Computed values

Calculations on monoclinic Ca2IrGaO6 (C2/m, no. 12) with BLYP (remark: doubtful: it includes the strain energy of another functional's geometry) yield a formation energy of -2.1 eV atom⁻¹.